1. O_i point defect near the interface of a-Al2O3 on a-In3GaZn2O8, 2.7 Å into the amorphous In3GaZn2O8 from interface 1, bonded to 1 In + 1 O + 1 Zn at charge +1, bonded to 2 Ga + 1 In at charge -2: TASK (remark: one site in one model; the glass itself may hold the carrier; the defect moves or rebonds away from this site; not converged with the cell's size; its depth differs with its charge; the same calculation in HSE06 missed its lab check) E(+1/0) − EV, with EV of amorphous In3GaZn2O8 0.29 eV
2. N_O with added H near the a-HfO2/a-In3GaZn2O8 interface, 2.6 Å from interface 1 on the amorphous In3GaZn2O8 side: r²SCAN (remark: one site in one model; one charge is only metastable; the glass itself may hold the carrier; the passivant doesn't stay bonded at the defect; includes a wider rearrangement of the stack; the same calculation in HSE06 missed its lab check) E(+2/+1) − EV, with EV of amorphous In3GaZn2O8 1.27 eV